Calculations on In5Al2PAs6 (Imm2) (-0.5% (001) biaxial strain) with GGA-PBEsol (remark: doubtful: the gap is so narrow that the bands may be inverted) yield a directionally averaged hole effective mass (harmonic mean) of 0.059 mₑ.

With PBE+D3, we obtain for zinc silicon nitride (R-3m) a directionally averaged hole effective mass (harmonic mean) of 0.673 mₑ, an isotropic shear modulus μ (Hill approximation) of 122.2 GPa, a Hill Young's modulus EH of 313.5 GPa, an elastic constant C11 of 532.8 GPa and an elastic constant C12 of 127.5 GPa.

With GGA-PBEsol, we obtain for a 2D slab of Sn3ZnO4 a directionally averaged hole effective mass (harmonic mean) of 4.553 mₑ.

Calculations on BaPbSn2O6 (Pmm2) with GGA-PBE (remark: doubtful) yield a directionally averaged hole effective mass (harmonic mean) of 1.284 mₑ.

Calculations on PbSrHfSnO6 (Pmmm) (at 9 GPa) with GGA-PBE yield a directionally averaged hole effective mass (harmonic mean) of 0.599 mₑ.

With GGA-PBEsol, we obtain for SnGe3Si2N8 (Pm) (+2.25% shear strain between [001] and [010]) (remark: doubtful) a directionally averaged hole effective mass (harmonic mean) of 1.789 mₑ.

With LDA, we obtain for CsNa5S6 (Amm2) a directionally averaged hole effective mass (harmonic mean) of 1.124 mₑ.

Calculations on Ca4GeN4 (P21/c) (-3% biaxial strain in the (010) plane) with r²SCAN yield a directionally averaged hole effective mass (harmonic mean) of 1.297 mₑ, a strain-induced change in total energy of 18.50 meV atom⁻¹ and a ⟨σ∥⟩ (tension positive) of -6.726 GPa.

Calculations on LiYTe2 (R-3m) with PW91 yield a directionally averaged hole effective mass (harmonic mean) of 0.370 mₑ.

With GGA-PBEsol, we obtain for β-quartz silica (-0.8% (0001) biaxial strain) (remark: doubtful) a directionally averaged hole effective mass (harmonic mean) of 2.894 mₑ.

With revPBE+D3(BJ), we obtain for AlBNAs (R3m) a directionally averaged hole effective mass (harmonic mean) of 0.310 mₑ.

Calculations on BaAl2HfO6 (I-42m) with GGA-PBEsol yield a directionally averaged hole effective mass (harmonic mean) of 0.961 mₑ.

With rVV10, we obtain for WMoS2Se2 (Cm) (uniaxial strain ε = +1.2% along [001]) a directionally averaged hole effective mass (harmonic mean) of 0.735 mₑ.

Calculations on GaAlPAs (Pmm2) with WC yield a directionally averaged hole effective mass (harmonic mean) of 0.215 mₑ.

Calculations on HfZrSi2O8 (I-4m2) (uniaxial strain ∥ [100]: +2.4%, transverse dimensions constant) with GGA-PBE yield a directionally averaged hole effective mass (harmonic mean) of 2.342 mₑ, a strain-induced change in total energy of 6.714 meV atom⁻¹ and an applied uniaxial stress (σ > 0 for tension) of 8.216 GPa.

Calculations on GeSi2C3 (P63mc) (-2.4% (11-20) biaxial strain) with GFN1-xTB (tight binding) yield a directionally averaged hole effective mass (harmonic mean) of 1.601 mₑ, a strain-induced change in total energy of 18.10 meV atom⁻¹ and a ⟨σ∥⟩ (tension positive) of -10.64 GPa.